Calculated properties

Calculations on Si25.8Y9.1O65.2 glass with r²SCAN+rVV10 (remark: a learned potential made the glass; this method failed its lab check; its conductivities tend to be low) yield a Allen-Feldman thermal conductivity (600 K) of 0.895 W/(m K).
With r²SCAN with HSE06's shift, we obtain for GeAsTe glass (atomic ratio Ge:As:Te = 24:20:56) (remark: a learned potential made the glass; this method failed a lab check: Tauc gap, between like materials) a calculated Tauc gap of 0.657 eV.